DFT results

Formula  Symmetry  System  Theory  Result
Mo₃Li₄O₈  #5  -  r2SCAN+U  ΔG_OH* -1.16 eV; OER overpotential 1.67 V; reaction free energy of the OH* → O* step 0.31 eV; absolute difference between 1.6 eV and the free energy change of the OH-to-O step 1.29 eV
Lu₃SbO₇  #63  (011) slab  r2SCAN+rVV10  depth of the conduction band minimum below the vacuum level in semilocal DFT 2.91 eV; ionisation potential from a semi-local functional 6.38 eV
In₃AsTe₃  #8  carriers: both  HSE06 with spin-orbit coupling where it matters, at 300 K  electron density-of-states effective mass (HSE06) 0.09 m0; hole density-of-states effective mass (HSE06) 0.48 m0
Ga₄FeTc₃  #123  (110) slab  r²SCAN  surface formation energy 1.36 J/m²
delta-V₂LiO₅  -  -  r²SCAN  formation energy from the elements -2.57 eV per atom
AlZnSbTe  #160  vanadium incorporated on the aluminum sublattice  the study of a defect in HSE06 (in r2SCAN+rVV10's lattice)  defect acceptor ionization energy EA − EV calculated with HSE06 1.10 eV; HSE06-calculated depth ΔE of the deepest defect level from the closer of Ec and Ev 0.95 eV
Mo₃Mg₂O₈  #186  -  r2SCAN+U  specific capacity Q at full Li insertion 57 mAh/g
Sb(BF4)F4  P21/c  -  HSE06  computed smallest direct gap 6.81 eV